tetragonal HgCd<sub>3</sub>Te<sub>4</sub> [I-42m] | r2SCAN+rVV10 | maximum phonon wavenumber 162 cm^-1 | zone-center wavenumber ν<sub>LO</sub> of the highest longitudinal mode 162 cm^-1 | DOS-weighted average phonon frequency ω<sub>av</sub> 97 cm^-1 | θ<sub>D</sub> (from mean phonon frequency) 186 K | max. phononic bandgap width 0 cm^-1 | ZPE 18.0 meV atom⁻¹
monoclinic Cd<sub>2</sub>P<sub>3</sub>Cl [C2/c] | r2SCAN meta-GGA | clamped-ion dielectric permittivity ε(∞) 7.61 | ionic contribution to the dielectric constant 5.85 | refractive index (RI) 2.76 | birefringence δ 0.238 | sub-gap reflectivity R 0.219 | α<sub>el</sub> 22.3 Å³ per formula unit
orthorhombic strontium tellurate [Pbcn] | r2SCAN meta-GGA | mean onsite force constant of the strontium atoms 106 N/m | mean onsite force constant of the tellurium atoms 757 N/m | mean onsite force constant of the oxygen atoms 231 N/m
rhombohedral KLuO<sub>2</sub> [R-3m] | r2SCAN meta-GGA | c<sub>v</sub> at 298 K 0.347 J/(g K)
olivine-type calcium thiosilicate | r2SCAN meta-GGA | Ca RMS displacement per axis at 298 K 0.114 Å | Si RMS displacement per axis at 298 K 0.094 Å | S RMS displacement per axis at 298 K 0.109 Å
kesterite Cu2ZnGeS4 [I-4] | r2SCAN meta-GGA | formation energy -0.57 eV/atom
AgCrHfS4 [Cm] | r2SCAN and PBEsol+U | 11 component of the elastic stiffness tensor in Voigt notation 52.1 GPa | 12 component of the elastic stiffness tensor in Voigt notation 25.9 GPa | 13 component of the elastic stiffness tensor in Voigt notation 51.5 GPa | 22 component of the elastic stiffness tensor in Voigt notation 141 GPa | 23 component of the elastic stiffness tensor in Voigt notation 40.4 GPa | 33 component of the elastic stiffness tensor in Voigt notation 104 GPa
orthorhombic SrMg<sub>2</sub>Pt [Cmcm] | r2SCAN meta-GGA | superconducting pairing gap 0.018 meV | superconducting London penetration depth 54 nm | ξ 4300 nm | electronic specific heat coefficient γ including electron-phonon enhancement 8.2 mJ/(K² mol of formula units) | spin-summed Fermi-level DOS 0.63 per eV per atom | plasma energy ħω_p 4.3 eV